crystal & symmetry & method & result \\
\hline
InSbS & Cm & DFT (r2SCAN) & refractive indices for light polarised (at θ = 9° from z and φ = 180° from x) 2.957; refractive indices for light polarised (along b) 3.262; refractive indices for light polarised (at θ = 81° from z and φ = 0° from x) 3.448 \\
Hf2TiPt4Sb4 & I-42m & DFT (r2SCAN) & refractive indices for light polarised (across c) 4.082; refractive indices for light polarised (along c) 3.982 \\
ScGeNbO₆ & P4₂nm & DFT (r2SCAN) & refractive indices for light polarised (across c) 2.176; refractive indices for light polarised (along c) 2.291 \\
MoTiMgO₆ & P4₂nm & DFT (r2SCAN) & refractive indices for light polarised (across c) 2.543; refractive indices for light polarised (along c) 2.617 \\